DFT results

hexagonal P$_7$Pd$_9$Sr$_2$Y$_3$ [No. 174], (21$\bar{3}$1) surface plane / r2SCAN+rVV10 / surface energy 1.3 J/m2
Nb2Mo3O14 [Pm], (100) surface / r²SCAN (remark: may be polar) / surface energy 0.9 J/m2
cubic MoN$_4$Ti$_3$ [No. 221], (310) surface plane / r²SCAN / surface energy 1.7 J/m2
8H-SZn [No. 186], (11$\bar{2}$0) surface plane / r²SCAN / surface energy 0.5 J/m2